ωB97X-D3(BJ) gives gaseous SiF2(NH2)⁺ (singlet, cation of: amidodifluorosilicon) a Si(center)–F(ligand) distance of 1.535 angstrom, a r(Si-N) of 1.619 angstrom, a θ_F-Si-F of 117 °, a narrowest F–Si–N angle of 121 ° and a largest F–Si–N bond angle of 122 °.
B3LYP-D4/C-PCM predicts that the second intermediate in the aqueous cleavage of the Si-F bond of Si(OSiH3)3-F (a cluster model of fluorinated SiO2) by water (helped by H3PO4) (3 further explicit waters, etchant at 1 mol/L, associative path; at this point: adduct) (remark: a structure keeps a stray imaginary mode) has an internuclear distance of the scissile Si–F bond to the leaving group of 1.751 angstrom.